| formula | space group | case | functional | remark | result |
|---|---|---|---|---|---|
| H* on Si-terminated Mo3Si(110) with F preadsorbed at a coverage of 8.9 nm⁻² | - | A = 1.35 nm² | rev-vdW-DF2 | the surface itself rearranges | nearest-neighbour H_ads–Mo_surf distance 1.91 angstrom |
| HfSiO4 | I41/amd | Al on Si's site next to P on Si's site, charge +1, spin 1/2, about Cs symmetry, nucleus: Al with 4 O at 1.70 to 1.81 Å, part of the defect, 1.81 Å from the atom with the most spin | HSE | the isotropic part lacks core polarization | smallest-magnitude principal value of the ²⁷Al hyperfine tensor -19.0 MHz; aluminum-27 A-tensor principal value ranked second by magnitude -22.9 MHz; ²⁷Al principal hyperfine constant Aii (largest in magnitude) -23.8 MHz |
| amorphous mixed oxide of indium, gallium and zinc in the atomic proportions 2:3:1 | - | nearest metal to an H on metal at an O vacancy holding two H (charge 0) | HSE06 ΔSCF on r2SCAN geometries | not checked against measurements; a learned potential made the glass; some sites include a lasting rearrangement of the glass | maximum ΔEB(In 3d) over 5 In-occupied sites, referenced to the mean for In in the defect-free film 0.22 eV; 1σ spread of the In 3d core-level binding-energy shift over 5 sites where that atom is In 0.17 eV |
| Ni2Al3 | P-3m1 | S trapped at a vacancy of Al, the lowest of the inequivalent Al sites, S next to 5 Ni and 6 Al | r²SCAN | not checked against measurements; the lowest interstitial has a host atom off its site, which may take a high barrier to reach; in the undisturbed crystal it would dissolve less, bind to vacancies more strongly and perhaps move faster; includes the vacancy's move to another kind of site | binding energy of interstitial sulfur to the vacancy excluding ZPE (positive for attraction) 2.98 eV; Eb of interstitial S to the vacancy (with ZPE, Eb > 0 for attraction) 2.99 eV |
| rupture of the Si–N linkage upon OH⁻ attack on Si(OH)3–NHSiH3 (a molecular model of silicon nitride) in aqueous media | - | microsolvated by 6 extra waters, 1 mol/L etchant, associative route | ωB97M-V/C-PCM//B3LYP-D4 | this method missed its lab check; ωB97M-V's Si-N barriers are far below those from measured etch rates | Gibbs free energy barrier at 25 °C (largest rise from the reactants or any preceding minimum) 63.5 kJ mol⁻¹; log10 of the Eyring rate constant per bond (s⁻¹) at 25 °C and 1 M etchant 1.7 |
| amorphous InGaZnO4 surface with 6.9 OH groups per nm² | - | band of the Ga-O stretch of O bonded to Ga and Hf (mixed with the Hf-O stretch of O bonded to Ga and Hf; one mode per cell) at the reacting site after the step O-H* + HfCl4 → O-HfCl3* + HCl, simulation cell of 1.2 nm² | GGA-PBEsol | not checked against measurements; one small patch, and a learned potential made the glass; the product may have lower forms; rough, from few k-points | per-cell infrared absorption intensity summed over x and y in the surface plane 33 km/mol |
| interfacial N dangling bond backed by three Ga, with F added, in Si3N4 on the polar faces of GaN | - | d = 1.0 Å into GaN, interface 2: N-polar GaN(000-1)/Si3N4 | HSE | one site in one model; the passivant doesn't stay bonded at the defect; the defect moves or rebonds away from this site; its depth differs with its charge; this method missed its lab check | a_iso (14N, atom with the most spin, q = -1) 41.1 MHz |
| amorphous In-Ga mixed oxide with a molar In-to-Ga ratio of 1:5 | - | In atom (bonded to 6 O at 2.07 to 2.29 Å), quenched sample no. 8, free of defects | LAK on r2SCAN geometries | such values missed their lab check, which had only other elements; a learned potential made the glass | ¹¹⁵In C_Q -256 MHz |